amorphous InGaZnO4, O atom (bonded to 2 In and 1 Zn; to 2 In, 1 Ga and 1 Zn without the defect; 3.70 Å from the defect) at interstitial H (charge +1; as a hydroxyl; nearest metals Ga at 2.6 Å, In at 2.6 Å, Zn at 2.6 Å, Zn at 2.9 Å and Ga at 3.2 Å) by LAK on r2SCAN geometries (remark: such values missed their lab check; a learned potential made the glass; includes a lasting rearrangement of the glass) → NQCC C_Q for ¹⁷O 3.04 MHz